DFT results

Q: What does DFT-PBEsol give for the neutral Oᵢ defect in cubic Mo₆InAs (space group Pm3̄) (32-atom cell)?
A: The density of states within about 0.4 eV of the Fermi level is 0.568 states/eV per atom.

Task: estimate the PBE+D3(BJ) result for the neutral S_Se defect (site 1 of 2) in monoclinic Pt₃TeS₃Se₂ (space group Cm) (27-atom cell) (remark: doubtful).
Answer: density of states within about 0.4 eV of the Fermi level 0.228 states/eV per atom

Task: estimate the AM05 result for rhombohedral Hf₂NO (space group R3̄m).
Answer: density of states within about 0.4 eV of the Fermi level 0.377 states/eV per atom

Task: estimate the DFT (LDA) result for beta-TiCl3 (space group P63/mcm) (remark: doubtful).
Answer: density of states within about 0.4 eV of the Fermi level 0.463 states/eV per atom